Calculated properties

* half-Heusler HfRuSb(110) surface, 17.7 Å thick: PBEsol density of states within about 0.2 eV of the Fermi energy 1.069 states/eV per atom
* hexagonal ZrRh3Ge2 [P63/mmc], neutral vacant Rh site (11-fold site), calculated in a cell of 36 atoms: r2SCAN average outward relaxation of the first-neighbor shell around the defect -0.069 angstrom, largest host-atom relaxation distance 0.166 angstrom